Computed values

Calculations on the (110) surface of Ba8Ca in I4/mmm (9.0 Å film) with r2SCAN yield a mean density of states in a window of roughly ±0.2 eV centred on EF of 1.500 states/eV per atom. With vdW-DF3-opt2, we obtain for a neutral vacancy on the aluminum sublattice in AlNbC in P4/nmm, no. 129 (48-atom cell, from the pure elements) (remark: doubtful: it includes the strain energy of another functional's geometry) a formation energy of 0.38 eV. With r2SCAN, we obtain for a platinum dopant on a nickel site (site 1 of 3) in In5AgAuNi5 in Cm, no. 8 (1 in 15) a ΔE_sub of -0.76 eV. With r2SCAN, we obtain for a (1 0 1)-oriented surface of CuHf4P in P4/mcc, no. 124 (6.0 Å film) a specific surface energy of 1.99 J/m^2. Calculations on RhCo3As4S4 in R3, no. 146 with r2SCAN yield an electron effective mass of 3.11 m0. With HSE06+D3, we obtain for a free-standing 2D crystal of AsSeCl in C2/m, no. 12 (1 layer) an ionization energy of 6.49 eV. Calculations on the (001) surface of NbAu2 in I4/mmm (12.1 Å film) with r2SCAN+SOC (remark: doubtful) yield a mean density of states in a window of roughly ±0.2 eV centred on EF of 0.753 states/eV per atom. With PBEsol, we obtain for a (1 1 0)-oriented surface of Cu2Au4Sr3 in C2/m, no. 12 (8.3 Å film) a mean density of states in a window of roughly ±0.2 eV centred on EF of 0.376 states/eV per atom. With r2SCAN, we obtain for a selenium dopant on an arsenic site (4-fold site) in CdAs4 in P21/c, no. 14 (1 in 24) a ΔE_sub of 0.30 eV. With rev-vdW-DF2, we obtain for a (1 0 0)-oriented surface of ordered Ga0.7Al0.3 in C2/m, no. 12 (22.2 Å film) a workfunction of 4.31 eV. With PET-OMat-S (machine-learned potential), we obtain for W substituting for Nb in NbSi2 in P3112 (1 in 9) a ΔE_sub of 0.76 eV. Calculations on Se substituting for Cl in CdSnSCl2 in Cmcm (1 in 12) with MACE-MPA-0 (machine-learned potential) (remark: doubtful: it includes the strain energy of another functional's geometry) yield a ΔE_sub of 1.40 eV. Experimentally, ZnO (P63mc) has an ionisation energy of 7.82 eV (photoemission threshold). With LDA, we obtain for a (1 1 0)-oriented surface of ZnO in I4cm, no. 108 (13.5 Å film) an ionization energy of 6.24 eV. With rVV10, we obtain for neutral selenium on the silver site (site 2 of 2) in ZrAg2Rb2Se2Te2 in C2, no. 5 (36-atom cell) (remark: doubtful) a total magnetic moment per cell of 0.475 μB and a maximum local spin moment of 0.056 μB. With BEEF-vdW, we obtain for a (1 1 0)-oriented surface of Zn3Ca2Ge in Pmc21, no. 26 (3.8 Å film) a workfunction of 4.39 eV. Calculations on In2Al3As5 in Cm with PBEsol yield a frequency of the lowest Γ-point optical mode (negative values denote imaginary frequencies) of 48.85 1/cm. Calculations on an arsenic dopant on a sulfur site (site 2 of 3) in Zn2Hg2S3Se in Pm, no. 6 (1 in 12) with r2SCAN yield a cell length a of 7.005 Å, a b of 4.043 Å, a cell parameter along the c axis of 7.077 Å, an average bond length at the dopant site (4 nearest neighbors) of 2.455 Å and a relative change in mean atomic volume of 0.466 %. With vdW-DF-cx, we obtain for Ta4W5 in I4/mmm a mean density of states in a window of roughly ±0.4 eV centred on EF of 0.670 states/eV per atom. With r2SCAN+SOC, we obtain for a (0 1 0)-oriented surface of InTi2Hf3 in Cmmm, no. 65 (19.8 Å film) a calculated energy gap of 0.00 eV. Calculations on a neutral Se vacancy (site 3 of 6) in NbMo3Se6Te2 in P3m1 (36-atom cell) with r2SCAN+rVV10 yield a mean density of states in a window of roughly ±0.4 eV centred on EF of 0.312 states/eV per atom. Calculations on a (0 0 1)-oriented surface of NiBaSb in P213, no. 198 (10.2 Å film) with PBEsol yield a calculated energy gap of 0.00 eV. Calculations on a (0 1 0)-oriented surface of In2Co in Fddd, no. 70 (9.4 Å film) with HSEsol (remark: doubtful) yield a workfunction of 3.97 eV. Calculations on a (0 1 0)-oriented surface of GeSi3C3Sn in Amm2, no. 38 (17.2 Å film) with PET-OMat-S (machine-learned potential) yield a specific surface energy of 1.24 J/m^2. With SevenNet-l3i5 (machine-learned potential), we obtain for a (11-20)-oriented surface of ordered Sr0.25Ca0.75Cu in P3m1, no. 156 (4.2 Å film) a specific surface energy of 0.53 J/m^2. Calculations on NiRu4V3 in I4/mmm, no. 139 with r2SCAN yield a mean density of states in a window of roughly ±0.2 eV centred on EF of 0.972 states/eV per atom. Calculations on a (10-11) film of AlB2 (about 10 Å thick) with PBEsol yield a cell length a of 3.000 Å, a b of 8.346 Å, an average nearest-neighbor distance ⟨dNN⟩ of 1.896 Å and a thickness between the outermost atoms of 8.422 Å. With r2SCAN, we obtain for an aluminum dopant on a zinc site in ZnRuSr2O6 in C2/m, no. 12 (1 in 4) a mean density of states in a window of roughly ±0.4 eV centred on EF of 0.292 states/eV per atom, a spin polarization near EF of 95.06 %, a total magnetic moment per cell of 9 μB and a maximum local spin moment of 1.351 μB. Calculations on Pt7Cr in P-1, no. 2 with PBEsol yield an average volume per atom of 14.7 A^3/atom. With PET-OMat-S (machine-learned potential), we obtain for Ni3Fe3Mn in R3m, no. 160 an enthalpy of formation of 0.03 eV atom⁻¹. With r2SCAN, we obtain for the (11-20) surface of SrPdTe in P-6m2 (9.2 Å film) an electron affinity χ of 3.01 eV. With PBEsol, we obtain for a (1 0 1)-oriented surface of Rb2TeCl2Br4 in I4/m, no. 87 (18.3 Å film) a calculated min. direct gap of 2.210 eV. With HSE06, we obtain for SnPbBi2O6 in R3, no. 146 a harmonic mean of the directional hole effective masses of 1.297 m0.